With PBEsol on HSE06 geometries, we obtain for B on Al's site next to Ca on Al's site in wurtzite AlN (P63mc) (charge +1, spin 1, about C1 symmetry, nucleus: Al with 4 N at 1.87 to 1.90 Å, 4.31 Å from the atom with the most spin) (remark: the isotropic part lacks core polarization) a ²⁷Al Fermi contact coupling A_iso of -9.90 MHz and a ²⁷Al anisotropic hyperfine constant b (A∥ = a + 2b) of 0.30 MHz.
Calculations on C on Al's site next to F on O's site in alpha-Al2O3 (R-3c) (charge +3, spin 1/2, about C1 symmetry, nucleus: Al with 6 O at 1.83 to 2.00 Å, 1.88 Å from the atom with the most spin) with PBEsol on HSE06 geometries (remark: the isotropic part lacks core polarization) yield a ²⁷Al Fermi contact coupling A_iso of -18.5 MHz and a ²⁷Al anisotropic hyperfine constant b (A∥ = a + 2b) of 0.53 MHz.